compound & symmetry & system & method & result \\
\hline
monoclinic Nb4VC5 & C2/m & Si_C center (next to 4 Nb and 2 V), 1-in-15 replacement & PBEsol & ΔE_sub 1.98 eV \\
rhombohedral NiCu3Al & R3m & (11-20) surface plane, t_film = 6.5 Å & PBEsol & mean nearest-neighbour distance 2.426 Å; z_max − z_min of the slab's atomic positions 5.766 Å; minimum interatomic distance 2.292 Å \\